RuRhSb<sub>6</sub> in C2/m by r2SCAN+rVV10 => Ru 4d projected DOS at the Fermi level (states/eV per Ru atom) 0.87, Rh 4d projected DOS at the Fermi level (states/eV per Rh atom) 0.14, Sb 5s projected DOS at the Fermi level (states/eV per Sb atom) 0.010, Sb 5p projected DOS at the Fermi level (states/eV per Sb atom) 0.38
Y<sub>2</sub>PdGeSi in C2/m by r2SCAN => Y 4d projected DOS at the Fermi level (states/eV per Y atom) 0.54, Pd 4d projected DOS at the Fermi level (states/eV per Pd atom) 0.20, Ge 4s projected DOS at the Fermi level (states/eV per Ge atom) 0.008, Ge 4p projected DOS at the Fermi level (states/eV per Ge atom) 0.15, Si 3p projected DOS at the Fermi level (states/eV per Si atom) 0.29
GaZr<sub>5</sub>S<sub>8</sub> in C2/m by r2SCAN => Ga 4s projected DOS at the Fermi level (states/eV per Ga atom) 0.019, Ga 4p projected DOS at the Fermi level (states/eV per Ga atom) 0.52, Zr 4d projected DOS at the Fermi level (states/eV per Zr atom) 1.17, S 3p projected DOS at the Fermi level (states/eV per S atom) 0.11
La<sub>2</sub>BiNiO<sub>6</sub> in P2<sub>1</sub>/c by r2SCAN+U => La 5d projected DOS at the Fermi level (states/eV per La atom) 0.008, La 4f projected DOS at the Fermi level (states/eV per La atom) 0.006, Bi 6s projected DOS at the Fermi level (states/eV per Bi atom) 0.17, Bi 6p projected DOS at the Fermi level (states/eV per Bi atom) 0.001, Ni 3d projected DOS at the Fermi level (states/eV per Ni atom) 0.031, O 2p projected DOS at the Fermi level (states/eV per O atom) 0.078
Nb<sub>7</sub>O<sub>13</sub> in P-1 by r2SCAN => Nb 4d projected DOS at the Fermi level (states/eV per Nb atom) 0.31, O 2p projected DOS at the Fermi level (states/eV per O atom) 0.027
Ba<sub>2</sub>ZnGa<sub>3</sub>Al<sub>4</sub> in P-4m2 by r2SCAN => Ba 5d projected DOS at the Fermi level (states/eV per Ba atom) 0.24, Zn 3d projected DOS at the Fermi level (states/eV per Zn atom) 0.008, Ga 4s projected DOS at the Fermi level (states/eV per Ga atom) 0.024, Ga 4p projected DOS at the Fermi level (states/eV per Ga atom) 0.22, Al 3p projected DOS at the Fermi level (states/eV per Al atom) 0.20
Ca5Cu2 in C2/c by r2SCAN => Ca 3d projected DOS at the Fermi level (states/eV per Ca atom) 0.65, Cu 3d projected DOS at the Fermi level (states/eV per Cu atom) 0.045
Ba<sub>2</sub>RhAuGe in P4/nmm by r2SCAN => Ba 5d projected DOS at the Fermi level (states/eV per Ba atom) 0.68, Rh 4d projected DOS at the Fermi level (states/eV per Rh atom) 0.91, Au 5d projected DOS at the Fermi level (states/eV per Au atom) 0.022, Ge 4s projected DOS at the Fermi level (states/eV per Ge atom) 0.032, Ge 4p projected DOS at the Fermi level (states/eV per Ge atom) 0.42
LaPtGa2Ge in I4mm by r2SCAN => Ge 4p projected DOS at the Fermi level (states/eV per Ge atom) 0.19
TiBiSb in Fmmm by r2SCAN => Ti 3d projected DOS at the Fermi level (states/eV per Ti atom) 0.52, Bi 6s projected DOS at the Fermi level (states/eV per Bi atom) 0.008, Bi 6p projected DOS at the Fermi level (states/eV per Bi atom) 0.13, Sb 5s projected DOS at the Fermi level (states/eV per Sb atom) 0.005, Sb 5p projected DOS at the Fermi level (states/eV per Sb atom) 0.18
CuRhIrS<sub>4</sub> in Imma by r2SCAN => Cu 3d projected DOS at the Fermi level (states/eV per Cu atom) 0.55, Rh 4d projected DOS at the Fermi level (states/eV per Rh atom) 0.42, Ir 5d projected DOS at the Fermi level (states/eV per Ir atom) 0.75, S 3p projected DOS at the Fermi level (states/eV per S atom) 0.53
RuAgSn<sub>4</sub> in I4/mcm by r2SCAN => Ru 4d projected DOS at the Fermi level (states/eV per Ru atom) 0.60, Ag 4d projected DOS at the Fermi level (states/eV per Ag atom) 0.12, Sn 5s projected DOS at the Fermi level (states/eV per Sn atom) 0.069, Sn 5p projected DOS at the Fermi level (states/eV per Sn atom) 0.30
Co<sub>2</sub>Ir in Pnma by r2SCAN => Co 3d projected DOS at the Fermi level (states/eV per Co atom) 0.84, Ir 5d projected DOS at the Fermi level (states/eV per Ir atom) 0.74
BaMg<sub>9</sub>Ag<sub>2</sub> in I4<sub>1</sub>/amd by r2SCAN => Ba 5d projected DOS at the Fermi level (states/eV per Ba atom) 1.30, Ag 4d projected DOS at the Fermi level (states/eV per Ag atom) 0.026
Ce<sub>2</sub>SnH<sub>2</sub> in I4/mmm by r2SCAN => Ce 5d projected DOS at the Fermi level (states/eV per Ce atom) 0.15, Ce 4f projected DOS at the Fermi level (states/eV per Ce atom) 0.30, Sn 5s projected DOS at the Fermi level (states/eV per Sn atom) 0.005, Sn 5p projected DOS at the Fermi level (states/eV per Sn atom) 0.18, H 1s projected DOS at the Fermi level (states/eV per H atom) 0.005
Hf2TaBi in P4/mmm by r2SCAN => Hf 5d projected DOS at the Fermi level (states/eV per Hf atom) 0.68, Ta 5d projected DOS at the Fermi level (states/eV per Ta atom) 0.67, Bi 6s projected DOS at the Fermi level (states/eV per Bi atom) 0.066, Bi 6p projected DOS at the Fermi level (states/eV per Bi atom) 0.11